Computed values

clean (110) surface of GaAs, surface Ga atom (bonded to 3 As, and to N of the adsorbate; 0.2 Å below the adsorbate-free surface's top heavy atom; one of 2 alike) beside intact adsorbed Sn(NMe2)4, coverage 0.74 per nm² by HSE06 ΔSCF on r²SCAN+rVV10 geometries (remark: its lab check passed, but had no case like this; partly dissociated, with a bond stretched by over 18%) → ΔE$_{B}$(Ga 2p3/2) relative to the substrate line -0.06 eV
alpha-Al$_{2}$O$_{3}$ (R-3c, No. 167), H–Zr defect pair (H$_{i}$–Zr$_{Al}$), charge -1, spin 1/2, about C1 symmetry, nucleus: H with 1 Al at 1.68 Å and 1 Zr at 1.77 Å, part of the defect, 1.77 Å from the atom with the most spin by PBEsol on HSE06 geometries → ¹H isotropic hyperfine coupling constant -19.6 MHz, ¹H dipolar hyperfine coupling T (A∥ = a$_{iso}$ + 2T) 6.62 MHz, local spin population from Voronoi analysis 0.056 electrons
amorphous Ga-Zn oxide (Ga:Zn = 5:1), Ga atom (bonded to 5 O at 1.87 to 2.16 Å), defect-free, quenched sample 4 by r2SCAN (remark: such values missed their lab check; a learned potential made the glass) → ⁷¹Ga NMR quadrupolar coupling parameter C_Q -17.1 MHz, EFG asymmetry parameter η 0.68
MoC (P-6m2, No. 187), Rh impurity, rich limits set by the pure elements or spontaneous vacancies, ignoring other compounds by PBEsol on r²SCAN geometries (remark: the same calculation in r2SCAN missed its lab check; this route is in doubt) → equilibrium E$_{a}$ for C-vacancy-assisted diffusion from the ground-state site, Mo-rich 7.82 eV, activation energy for C-vacancy-mediated diffusion at equilibrium under C-rich conditions, referenced to the most stable site 9.17 eV
HfZrO$_{4}$ (Pc, No. 7), Au at the Hf position (Au$_{Hf}$), polar orthorhombic phase, Hf and Zr in alternate (001) planes, charge -2, spin 1/2, about C1 symmetry by DD-PBE0 on HSE06 geometries → N↑ − N↓ summed over all Au atoms 0.55 electrons, N↑ − N↓ summed over all Hf atoms 0.01 electrons, N↑ − N↓ summed over all O atoms 0.42 electrons, N↑ − N↓ summed over all Zr atoms 0.01 electrons
diamond (C), Si–Mg defect pair (Si$_{C}$–Mg$_{C}$), charge +1, spin 1/2, about Cs symmetry, nucleus: C with 3 C at 1.52 to 1.54 Å and 1 Si at 1.82 Å, 3.0 Å from the atom with the most spin, mean of 2 alike by HSE06 (remark: probably depends on the cell's size) → ¹³C Fermi contact term a 2.39 MHz, dipolar part of the ¹³C hyperfine interaction, (A∥ − A$_{iso}$)/2 2.77 MHz, local spin population from Voronoi analysis 0.020 electrons, p-projected spin magnetization within the atom's PAW sphere 0.014 electrons
amorphous oxide with a metal composition of In:Ga:Zn = 1:2:1, Zn atom (bonded to 4 O; 3.02 Å from the defect) at interstitial H (charge -1; as a hydroxyl; nearest metals In at 2.5 Å, Zn at 2.6 Å, In at 2.7 Å, In at 2.7 Å and Zn at 2.8 Å) by LAK on r²SCAN geometries (remark: such values missed their lab check; a learned potential made the glass; it may ionize in a larger cell; metals trap two of the electrons, and in HSE06 such forms are almost never as stable as charge +1; includes a lasting rearrangement of the glass) → ⁶⁷Zn quadrupolar coupling constant C_Q -22.5 MHz
Si dangling bond backed by two Si and one Ge near the interface of the HfO$_{2}$/SiO$_{2}$ stack on Si$_{0.75}$Ge$_{0.25}$(001) strained to Si, 0.4 Å into the Si0.75Ge0.25 from interface 1, the upper (001) face of Si0.75Ge0.25 against SiO2, total charge 0, reaction: Si-H + H2O → Si-OH + H2 by HISS (remark: one path at one site in one model; the products have a lower arrangement; not checked against measurements) → product-state energy referenced to the isolated neutral passivated defect and gaseous H$_{2}$O 0.01 eV
one Se atom on suspended single-layer hexagonal BN containing a one-ring (six-atom) vacancy with 6 edge atoms each passivated by a single H, at a site where it displaces an atom of the sheet by r²SCAN+rVV10 (remark: bonds of the sheet break open) → d$_{⊥}$ from the sheet midplane 1.74 Å, off-center distance from the middle of the defect, parallel to the surface 1.49 Å, closest Se···H contact distance between guest and sheet 1.47 Å, closest Se···B contact distance between guest and sheet 2.00 Å
MgO (Fm-3m), N on O's site next to a vacancy of Mg, charge 0, spin 1/2, about Cs symmetry, nucleus: Mg with 5 O at 2.01 to 2.09 Å, 2.82 Å from the atom with the most spin by PBEsol on HSE06 geometries (remark: this charge is never the stable one) → ²⁵Mg quadrupolar coupling constant C$_{Q}$ 8.88 MHz, local spin population from Voronoi analysis 0.009 electrons
interstitial H in amorphous In-Si-Zn oxide (In:Si:Zn = 3:1:2), charge -1, as a hydroxyl whose O is bonded to Zn at 1.98 Å, Zn at 2.06 Å, In at 2.17 Å, with the next O 1.5 Å from H by r2SCAN (remark: a learned potential made the glass; this method's wavenumbers just missed their lab check) → harmonic O-H stretching frequency 2750 cm-1, O-H bond length 1.013 Å, H Bader charge 0.62 e
an extra Pd atom in amorphous Si3N4, charge 0, mean over cells by PBEsol on r²SCAN geometries (remark: not checked against measurements; a learned potential made the glass; the guest binds to a flaw of the glass in some cells; the glass settles at the lowest site, which raises the barrier) → migration barrier over 10 Å from the lowest-energy site 2.60 eV